Calculated properties

We ran r2SCAN with HSE06 band edges on interstitial Zn in hexagonal La2O3 in P-3m1 (remark: a lower state may be missing) and found that its zero-phonon line for hole capture in charge state 0 is 3.45 eV, its reorganisation energy λ for hole capture by a centre of charge 0 is 1.37 eV, its average phonon energy ⟨ħω⟩ for hole trapping at a defect of charge 0 is 43 meV, its classical barrier height Eb for nonradiative h⁺ capture at q = 0 is 0.80 eV and its free-to-bound emission linewidth at room temperature (hole capture in charge state 0) is 0.69 eV.